First-principles data

At the TASK on r2SCAN geometries level, GaN (P63mc) with Be on 1.39% of the Ga sites (6.1×10²⁰ cm⁻³) (periodic array of neutral dopants, at the undoped r2SCAN lattice, no spin-orbit coupling) (remark: not checked against measurements) shows a valence band maximum relative to the Fermi level of 0.094 eV and an E_C − E_F of 3.065 eV.

At the PBEsol on HSE06 geometries level, a Ge substitutional on Si neighboring a H interstitial in 4H-SiC (4H polytype, charge 0, spin 1/2, on the quasi-cubic site of Si, about Cs symmetry, nucleus: Si with 4 C at 1.89 to 1.91 Å and 1 H at 1.93 Å, 1.93 Å from the atom with the most spin) (remark: this charge is never the stable one; the isotropic part lacks core polarization) shows a ²⁹Si isotropic hf coupling (A_xx + A_yy + A_zz)/3 of -39.0 MHz and an anisotropic ²⁹Si hyperfine constant b (A∥ = a + 2b) of 0.14 MHz.

According to DFT-LDA, polar Pca2₁ orthorhombic HfO2 ((111) film, biaxial strain ε = -2%, uniform switching, oxygen passing through the cation planes via the Pbcm structure) (remark: not checked against measurements) has an energy barrier to polarisation reversal, ΔE_b of 151.5 meV per formula unit and a spontaneous polarisation along c, taken as half the switched charge of 65.7 μC/cm2.

According to r2SCAN meta-GGA, a Mg interstitial in HfSiO4 (space group I41/amd) has a Bader charge of the Mg atom in charge state +2 of 1.73 e and a Bader charge of the Mg atom in charge state 0 of 1.74 e.

At the ωB97X-D3(BJ) level, gaseous MnCpF⁻ (septet, anion of: (cyclopentadienyl)fluoromanganese) (remark: a ground state's spin is unsure; the ion may have a lower form) shows a ZPE correction of 2.273 eV.

According to rev-vdW-DF2 on r2SCAN+rVV10 geometries, the reaction B-C + H2 → B-H + H-C of one molecule with one B-C bond in Si28B24N54C8H10 model of amorphous SiBCN with 8 at.% hydrogen (for one typical 1.61 Å bond joining the target B (neighbors: 2 N, 1 C) to the leaving C (neighbors: 1 B, 3 Si, angles to this bond 102°, 110° and 132°)) (remark: not checked against measurements; the glass is a bond-switching model; this glass's gap and easiest reactions may be those of defects) has an initial-state energy (molecule next to the bond) referenced to the free gas and the bare glass of -0.19 eV.

According to transition-state theory on HSE06-D3(BJ)//r2SCAN+rVV10, the reaction [C6H7N]* + MoO2Cl2 → [C6H7N]·MoO2Cl2 at a full inhibitor layer of aniline (bound by aniline → aniline*; 0.9 per nm²) on F-terminated amorphous Al2O3 (7.2 F nm⁻²) (in-plane cell area 1.11 nm², pressure of the gas 10 Pa) (remark: not checked against measurements; one patch of a glass that a learned potential made; the slab has a lower form; with estimated vibrations) has a log10(r_net / s⁻¹) per site at 250 °C, competing reactions neglected of -9.6, a log10(r_net / s⁻¹) per site at 400 °C, competing reactions neglected of -6.3 and a log10(r_net / s⁻¹) per site at 550 °C, competing reactions neglected of -4.3.

At the RPBE ΔSCF on r2SCAN+rVV10 geometries level, a surface Mo atom (bonded to 10 Mo, and to S of the adsorbate; level with the adsorbate-free surface's top heavy atom; one of 3 alike) beside reacted SOCl2 (split into S (on Mo), O (on Mo) and 2 × Cl (on Mo)) on pristine Mo(110) (adsorbed at a surface density of 0.89 × 10¹⁴ per cm²) (remark: other products may be lower) shows a Mo 3d5/2 core-level binding energy relative to E_F (calibrated against one experimental peak) of 227.77 eV and a Mo 3d5/2 CLS relative to the substrate component of -0.12 eV.